Calculated properties

## C12H12Br2CdN4O6 in Fdd2
r2SCAN+rVV10 results
first-neighbor distance r(C–H): 1.08 Å
first-neighbor distance r(O–N): 1.23 Å
shortest C–C distance: 1.37 Å
first-neighbor distance r(Cd–O): 2.35 Å
first-neighbor distance r(H–Br): 2.67 Å